{"compound": "Cu2O(100) with 5.6 bridging OH/nm² (model of native copper oxide)", "system": "reaction O-H* + HfCp2Cl2 → O-Hf(C5H5)Cl2* + CpH (HfCp2Cl2 = dichlorobis(cyclopentadienyl)hafnium), 1.43 nm² cell, gas at 10 Pa", "method": "transition-state theory on optB88-vdW//r2SCAN+rVV10", "remark": "r2SCAN+rVV10 missed its lab check on sticking probabilities; with estimated vibrations", "log10 of the net rate per site in s⁻¹ at 150 °C, for this reaction in the absence of competing ones": -2.8, "log10 of the net rate per site in s⁻¹ at 250 °C, for this reaction in the absence of competing ones": -2.6, "log10 of the net rate per site in s⁻¹ at 350 °C, for this reaction in the absence of competing ones": -2.5, "log10 of the net rate per site in s⁻¹ at 450 °C, for this reaction in the absence of competing ones": -2.4}
{"compound": "MoP", "space_group": "P-6m2", "method": "RPBE", "remark": "not checked against measurements", "ρλ along the a axis at constant λ [×10⁻¹⁶ Ω m²]": 12.9, "ρ₀λ product along c (constant mean free path approximation) [×10⁻¹⁶ Ω m²]": 9.16, "directionally averaged resistivity–mean free path product, constant-λ approximation [×10⁻¹⁶ Ω m²]": 11.3}
{"compound": "bare Mo(110) slab", "system": "reaction Ru(tmm)(CO)3 → Ru(tmm)(CO)2* + CO* (Ru(tmm)(CO)3 = tricarbonyl(trimethylenemethane)ruthenium) at a full inhibitor layer of acetylacetone (enol) (bound by Hacac → C5H7O2* + ½ H2; 3.3 per nm²), less one molecule per cell,, 1.54 nm² cell", "method": "optB88-vdW//r2SCAN+rVV10", "remark": "not checked against measurements", "energy of the adsorbed products relative to the separated reactants [eV]": -0.91}
{"compound": "the gas-phase reaction CH3C(O)OH + Si(O)(OSiH3)3 → CH2C(O)OH + Si(OH)(OSiH3)3", "system": "second reactant: a molecular model of a non-bridging oxygen, which is an Si-O radical; surface modeled: silica", "method": "r2SCAN-D4//ωB97X-D3(BJ)", "remark": "not checked against measurements", "enthalpy barrier at 298 K with respect to the free reactants on the doublet potential energy surface [kJ/mol]": -35.8}
{"compound": "gas-phase reaction PH2(OH) → PH + H2O", "method": "r2SCAN-D4//PBE0-D3(BJ)", "remark": "not checked against measurements; the products need a change of spin", "Δ‡H at 298 K (one step) [kJ/mol]": 260.6}
{"compound": "amorphous SiO2 with 4.1 OH per 100 Å² of surface", "system": "reaction O-H* + HfCp(NMe2)3 → O-Hf(C5H5)(NMe2)2* + HNMe2 (HfCp(NMe2)3 = (cyclopentadienyl)tris(dimethylamido)hafnium) at a full inhibitor layer of 1,2,4-triazole (bound by triazole + OH* → C2H2N3* + H2O; 3.4 per nm²), 1.45 nm² cell, gas at 10 Pa", "method": "transition-state theory on ωB97M-V//r2SCAN+rVV10", "remark": "not checked against measurements; from a constrained structure, not a true saddle; one patch of a glass that a learned potential made; the slab has a lower form; with estimated vibrations", "log10 of the forward rate constant from the adsorbed state (s⁻¹) at 250 °C": -7.5}
{"compound": "Cu(acac)2 adsorbed on Al-terminated θ-CuAl2(001) precovered with 5.5 C2H5 per nm²", "system": "1.83 nm² cell, acac: acetylacetonate", "method": "optB88-vdW//rev-vdW-DF2", "remark": "a rough estimate, and no saddle", "E_pen through the adlayer (relative to the gas phase) [eV]": 0.22}
{"compound": "an isolated pair of neutral Pd and Au atoms", "system": "lowest electronic state found, spin-unrestricted", "method": "scalar-relativistic r2SCAN", "remark": "spin-contaminated, so the true ground state's may differ", "number of spin-up minus spin-down electrons with the atoms 0.45 Å apart": 1, "number of spin-up minus spin-down electrons with the atoms 0.5 Å apart": 1, "number of spin-up minus spin-down electrons with the atoms 1.3 Å apart": 1}
{"compound": "gaseous SnHBr2", "system": "name: dibromohydridotin", "method": "binary-encounter-Bethe (BEB) theory on Hartree-Fock orbitals with an ωB97M-V threshold", "remark": "not checked against measurements", "electron collisional ionisation rate coefficient in a Maxwellian plasma with kT_e = 2 eV [m³/s]": 4.4e-16, "electron collisional ionisation rate coefficient in a Maxwellian plasma with kT_e = 3 eV [m³/s]": 3.5e-15, "electron collisional ionisation rate coefficient in a Maxwellian plasma with kT_e = 5 eV [m³/s]": 2.2e-14, "electron collisional ionisation rate coefficient in a Maxwellian plasma with kT_e = 10 eV [m³/s]": 1e-13}
{"compound": "HfCl4 on clean TiN(100)", "system": "coverage 0.86 per nm², intact", "method": "r2SCAN+rVV10", "shortest Cl(adsorbate)-Ti(surface) bond length [Å]": 2.61, "shortest Hf(adsorbate)-N(surface) bond length [Å]": 2.02, "largest Hf-Cl bond length change upon adsorption [Å]": 0.150}
{"compound": "wurtzite ZnO", "system": "Co substitutional on Zn, in its lowest form at each charge", "method": "DFT-HSE06", "remark": "not checked against measurements", "relaxation volume in charge state 0 [Å3]": 0.2, "slope of the defect formation energy versus biaxial strain in the (001) plane (tensile positive) for charge state 0 [meV/%]": -3, "strain derivative of the defect formation energy under uniaxial tension along [100], charge state 0 [meV/%]": -1}
{"compound": "In-Ga-O in the amorphous phase (In:Ga at. ratio 1:5)", "system": "O atom (bonded to 1 In and 2 Ga; to 2 In and 2 Ga without the defect; 2.98 Å from the defect) at an O vacancy (charge +2; the missing O was bonded to 2 In and 2 Ga; nearest metals Ga at 2.0 Å, In at 2.4 Å, In at 3.0 Å, Ga at 3.1 Å and In at 3.3 Å)", "method": "DFT-r2SCAN", "remark": "not checked against measurements; a learned potential made the glass; includes a lasting rearrangement of the glass; without the cell's charged background, about 0.2 eV higher per unit of positive charge; with the core hole its sign may differ", "ΔEB(O 1s, initial state) with respect to the pristine-film O average [eV]": 0.25, "defect-induced initial-state shift in the O 1s binding energy of the same atom [eV]": 0.22}
{"compound": "interstitial B atom in a stack of amorphous Al2O3 between two Mo(110) electrodes, with 6.2 excess O atoms per nm²", "system": "1.2 Å from the electrode's outer plane at interface 1, 8.9×10¹³ per cm²", "method": "DFT-r2SCAN", "remark": "one site in one model; not checked against measurements", "formation energy at the electrode's Fermi level (against α-rhombohedral B) [eV]": -0.17}
{"compound": "gas-phase reaction Hdmap → CH3N(CH3)CH2CHCH2 + H2O", "system": "Hdmap: 1-dimethylamino-2-propanol", "method": "rev-vdW-DF2//PBE0-D3(BJ)", "remark": "not checked against measurements", "enthalpy of reaction at 298 K [kJ/mol]": 67.5}
{"compound": "polar orthorhombic (Pca21) HfO2 with Pb on 9.38% of the cation sites and compensating vacancies on 4.69% of the O sites", "system": "stress-free, one quasi-random Hf29Pb3O61 cell, single domain, axis 1 the long one and 3 along the polarization as counted from fluorite", "method": "r2SCAN+rVV10", "remark": "not checked against measurements", "C11 [GPa]": 313, "C22 [GPa]": 307, "C33 [GPa]": 327, "C23 [GPa]": 97, "C13 [GPa]": 83, "C12 [GPa]": 103}
{"compound": "Mo2N", "space_group": "I41/amd", "system": "randomly placed N vacancies, 3.1 per 100 lattice sites, or 9% of the N sites", "method": "r2SCAN on PBEsol geometries", "remark": "the perfect host distorts too; even the perfect host changes shape in PBEsol, so it may not keep this structure", "N(EF) [states/(eV atom)]": 0.54}
{"compound": "Ge-H bond scission by HF in GeH(GeH3)2-H (a Ge model cluster) in water", "system": "4 further explicit waters, etchant at 1 mol/L, direct path with no adduct", "method": "ωB97M-V/SMD//B3LYP-D4", "remark": "this method missed its lab check; the change with temperature is unreliable; ωB97M-V's barriers for Ge and SiGe are far above those from measured etch rates", "maximum Gibbs energy rise from the reactants or any minimum to a later transition state at 80 °C [kJ/mol]": 153.3, "log₁₀(k_TST/s⁻¹) per bond (80 °C, [etchant] = 1 M)": -9.8}
{"compound": "sinoite (Si2N2O)", "system": "N vacancy defect next to a B substitutional on Si, charge -1, spin 1/2, about C1 symmetry, nucleus: O with 1 B at 1.42 Å and 1 Si at 1.62 Å, 1.42 Å from the atom with the most spin", "method": "PBEsol on HSE06 geometries", "remark": "this charge is never the stable one", "¹⁷O Fermi contact term [MHz]": -53.8, "electron–nuclear dipolar coupling constant T for ¹⁷O (A∥ = A_iso + 2T) [MHz]": -4.17, "¹⁷O quadrupole coupling constant [MHz]": -6.13, "atomic spin population (Voronoi partitioning) [electrons]": 0.037}
{"compound": "the aqueous cleavage of the Sn-O bond of Sn(OH)3-OSn(OH)2CH3 (a cluster model of a tin-oxo resist) by HF with H3O⁺", "system": "3 further explicit waters, etchant at 1 mol/L, its parts already together, a path on which the metal first binds the new group", "method": "LC-ωPBE-D3(BJ)/SMD//B3LYP-D4", "remark": "this method missed its lab check; the change with temperature is unreliable; the metal has fewer neighbors than in many solids, so may react far more easily than its film; the metal may hold too few waters; ωB97M-V's barriers on metals are below measured ones; forms with a further bridge, which can be much lower, were left out", "log10(k_Eyring/s⁻¹) per bond at 80 °C with 1 mol/L pre-associated etchant": 6.0}
{"compound": "β-Si3N4(0001) with 6.0 × 10¹⁴ F/cm² and 6.0 × 10¹⁴ NH/cm²", "system": "etch step (*N)2(*NH)SiF + CH3F(g) → (*N)2SiF2 + *NH(CH3) (CH3F breaking the Si-N back bond (to *NH)), 1.50 nm² cell", "method": "r2SCAN+rVV10", "new Si-F bond length in the product [Å]": 1.60, "new N-C bond length in the product [Å]": 1.49}
{"compound": "the aqueous cleavage of the Si-N bond of Si(NHSiH3)2(OH)-NHSiH3 (a cluster model of silicon nitride) by OH⁻", "system": "3 further explicit waters, etchant at 1 mol/L, associative path", "method": "ωB97M-V/SMD//B3LYP-D4", "remark": "this method missed its lab check; the change with temperature is unreliable; ωB97M-V's Si-N barriers are far below those from measured etch rates", "maximum Gibbs energy rise from the reactants or any minimum to a later transition state at 80 °C [kJ/mol]": 62.4, "log₁₀(k_TST/s⁻¹) per bond (80 °C, [etchant] = 1 M)": 3.6}
{"compound": "LaCu2", "space_group": "P6/mmm", "system": "(11-20) top surface, current in that plane and perpendicular to [0001], single crystal with fully diffuse surfaces", "method": "r2SCAN + a Boltzmann size-effect model", "remark": "not checked against measurements; its bulk resistivity comes from a calculation that missed its lab check", "resistivity of a 5 nm wide square wire at 295 K [μΩ·cm]": 34.0, "resistivity of a 10 nm wide square wire at 295 K [μΩ·cm]": 24.9, "resistivity of a 20 nm wide square wire at 295 K [μΩ·cm]": 20.4}
{"compound": "cubic SrTiO3", "system": "Ga substitutional on Sr, with the pure elements as reservoirs", "method": "DFT-HSE06", "remark": "not checked against measurements", "defect formation energy with EF halfway between the VBM and CBM [eV]": 3.92, "favored charge state for the Fermi level at the gap center [e]": 1, "formation energy in the +1 charge state with the Fermi level at the valence band maximum [eV]": 2.25, "formation energy in the -1 charge state with the Fermi level at the valence band maximum [eV]": 8.16}
{"compound": "(Zn, Hf)-codoped w-GaN with Zn on 25% and Hf on 25% of cation sites", "system": "stress-free, one quasi-random Ga24Zn12Hf12N48 cell", "method": "r2SCAN+rVV10", "remark": "not checked against measurements", "ε⊥(0) relative to c at fixed strain": 11.18, "low-frequency dielectric constant for E ∥ c, clamped cell": 15.89}
{"compound": "InGaZnO4", "space_group": "P2/m", "system": "H in an interstitial position next to a Sn substitutional on Ga, with its cations ordered, net spin 1 μB at charge +1 and 0 μB at charge 0, in a metastable form at charge 0", "method": "HISS", "remark": "one charge is never the lowest (negative U); the pair isn't bound at some charges", "mass-weighted displacement ΔQ between charge states +1 and 0 [amu^½ Å]": 5.48, "maximum displacement of any atom between the q = +1 and q = 0 geometries [Å]": 0.93}
{"compound": "Nb2C", "space_group": "Pnma", "system": "r2SCAN structure, axes b < c < a", "method": "LAK + Boltzmann transport with a constant mean free path", "remark": "not checked against measurements", "relative resistivity change in a transverse magnetic field (orbital effect, averaged over three axes, B times mean free path of 100 T nm) [%]": 3.3, "relative resistivity change in a transverse magnetic field (orbital effect, averaged over three axes, B times mean free path of 1000 T nm) [%]": 86, "ordinary (orbital) longitudinal magnetoresistance averaged over three axes at a field–mean-free-path product of 100 T nm [%]": 1.8, "ordinary (orbital) longitudinal magnetoresistance averaged over three axes at a field–mean-free-path product of 1000 T nm [%]": 30}
{"compound": "single gas-phase pair of neutral F and Sc atoms", "system": "lowest electronic state found", "method": "scalar-relativistic r2SCAN", "gap from the lowest to the next electron configuration found with the atoms 0.9 Å apart [eV]": 0.55, "gap from the lowest to the next electron configuration found with the atoms 1 Å apart [eV]": 0.02, "gap from the lowest to the next electron configuration found with the atoms 1.1 Å apart [eV]": 0.31, "gap from the lowest to the next electron configuration found with the atoms 1.2 Å apart [eV]": 0.41, "gap from the lowest to the next electron configuration found with the atoms 1.3 Å apart [eV]": 0.36, "gap from the lowest to the next electron configuration found with the atoms 1.4 Å apart [eV]": 0.23}
{"compound": "bare Cu(111)", "system": "reaction HfCp(NMe2)3 → C11H22HfN3* + H* (by C-H scission; HfCp(NMe2)3 = (cyclopentadienyl)tris(dimethylamido)hafnium) at a full inhibitor layer of CF3COOH (bound by CF3COOH → C2O2F3* + ½ H2; 6.1 per nm²), less one molecule per cell,, 1.48 nm² cell", "method": "r2SCAN+rVV10", "remark": "an unconfirmed saddle; the inhibitors move aside, over an unknown barrier", "length of the reacting C–H bond in the transition-state structure [Å]": 1.66, "length of the reacting H–Cu bond in the transition-state structure [Å]": 2.93, "length of the reacting C–Cu bond in the transition-state structure [Å]": 3.76}
{"compound": "amorphous In-Ga-Zn oxide (In:Ga:Zn = 1:2:1)", "system": "Ga atom (bonded to 4 O; 3.42 Å from the defect) at an O vacancy holding two H (charge +2; as one H on metal and a hydroxyl; the missing O was bonded to 2 In, 1 Ga and 1 Zn; nearest metals Zn at 2.0 Å, Ga at 2.1 Å, In at 2.5 Å, In at 2.9 Å and Ga at 3.2 Å)", "method": "DFT-r2SCAN", "remark": "such values missed their lab check; a learned potential made the glass", "C_Q(⁷¹Ga) [MHz]": 8.6, "asymmetry parameter η of the electric field gradient tensor": 0.61}
{"compound": "ZnCl2 on Ni(111)", "method": "rev-vdW-DF2", "remark": "this method missed its lab check on binding energies; some starts fell apart, so it may be short-lived", "Gibbs adsorption energy within the harmonic approximation at 200 °C and 10 Pa [eV]": -0.55, "Gibbs adsorption energy within the harmonic approximation at 300 °C and 10 Pa [eV]": -0.32, "Gibbs adsorption energy within the harmonic approximation at 400 °C and 10 Pa [eV]": -0.09}
{"compound": "cleavage of the TiCl2(OH)–Cl bond in gas-phase TiCl3(OH)", "method": "ωB97M-V//ωB97X-D3(BJ)", "remark": "not checked against measurements", "bond strength (BDE, 0 K) [eV]": 3.71}
{"compound": "interstitial N in a stack of orthorhombic Hf0.5Zr0.5O2 between TiN(111) electrodes", "system": "1.4 Å from the electrode's outer plane at interface 1, 6.3×10¹³ per cm²", "method": "LAK", "remark": "one site in one model; far spins add noise; not checked against measurements", "formation energy at the metal gate Fermi level, chemical potential from N2 molecules [eV]": -3.91}